Computed values

compound	symmetry	system	theory	remark	result
NaBa2O	Cmme	r2SCAN structure, axes a < c < b	PBEsol	without dispersion, so weakly bound layers or chains may lie too far apart	ballistic conductance per unit area across the (001) plane 0.142 ×10¹⁵ S/m²; ballistic conductance per unit area across the (100) plane 0.172 ×10¹⁵ S/m²; ballistic conductance per unit area across the (010) plane 0.195 ×10¹⁵ S/m²; ballistic conductance per unit area across the (110) plane 0.186 ×10¹⁵ S/m²; ballistic conductance per unit area across the (101) plane 0.176 ×10¹⁵ S/m²; ballistic conductance per unit area across the (011) plane 0.174 ×10¹⁵ S/m²
CrB-type HfAl	Cmcm, No. 63	r2SCAN-relaxed structure, a < c < b	LAK	-	ballistic conductance per unit area across the (001) plane 0.441 ×10¹⁵ S/m²; ballistic conductance per unit area across the (100) plane 0.834 ×10¹⁵ S/m²; ballistic conductance per unit area across the (010) plane 0.409 ×10¹⁵ S/m²; ballistic conductance per unit area across the (110) plane 0.816 ×10¹⁵ S/m²; ballistic conductance per unit area across the (101) plane 0.747 ×10¹⁵ S/m²; ballistic conductance per unit area across the (011) plane 0.436 ×10¹⁵ S/m²
SrAg2Ge2	I4/mmm, No. 139	-	TASK	not checked against measurements	ballistic conductance per unit area across the (001) plane 0.547 ×10¹⁵ S/m²; ballistic conductance per unit area across the (100) plane 0.425 ×10¹⁵ S/m²; ballistic conductance per unit area across the (110) plane 0.428 ×10¹⁵ S/m²; ballistic conductance per unit area across the (101) plane 0.446 ×10¹⁵ S/m²; ballistic conductance per unit area across the (111) plane 0.435 ×10¹⁵ S/m²; orientation-averaged ballistic conductance per unit area 0.470 ×10¹⁵ S/m²
Lu3Ir2Ge3	Cmcm	r2SCAN structure, axes a < b < c	HSE06	-	ballistic conductance per unit area across the (111) plane 0.347 ×10¹⁵ S/m²
PtSn4-type IrSn4	-	r2SCAN cell and atomic positions, with b > a > c	r2SCAN	-	ballistic conductance per unit area across the (001) plane 0.380 ×10¹⁵ S/m²; ballistic conductance per unit area across the (100) plane 0.392 ×10¹⁵ S/m²; ballistic conductance per unit area across the (010) plane 0.314 ×10¹⁵ S/m²; ballistic conductance per unit area across the (110) plane 0.395 ×10¹⁵ S/m²; ballistic conductance per unit area across the (101) plane 0.406 ×10¹⁵ S/m²; ballistic conductance per unit area across the (011) plane 0.390 ×10¹⁵ S/m²
Pd3Pb2As	Cmc21, No. 36	crystal structure from r²SCAN, lattice constants ordered c < b < a	r2SCAN+SOC	-	ballistic conductance per unit area across the (001) plane 0.302 ×10¹⁵ S/m²; ballistic conductance per unit area across the (100) plane 0.261 ×10¹⁵ S/m²; ballistic conductance per unit area across the (010) plane 0.294 ×10¹⁵ S/m²; ballistic conductance per unit area across the (110) plane 0.299 ×10¹⁵ S/m²; ballistic conductance per unit area across the (101) plane 0.293 ×10¹⁵ S/m²; ballistic conductance per unit area across the (011) plane 0.308 ×10¹⁵ S/m²
Li4Ba3Bi4	Immm, No. 71	r2SCAN-optimized geometry with lattice parameters a < b < c	r2SCAN+SOC	without dispersion, so weakly bound layers or chains may lie too far apart	ballistic conductance per unit area across the (111) plane 0.0902 ×10¹⁵ S/m²
spinel CuRh2S4	Fd-3m	r2SCAN structure	LAK	-	ballistic conductance per unit area across the (001) plane 0.258 ×10¹⁵ S/m²; ballistic conductance per unit area across the (110) plane 0.291 ×10¹⁵ S/m²; ballistic conductance per unit area across the (111) plane 0.311 ×10¹⁵ S/m²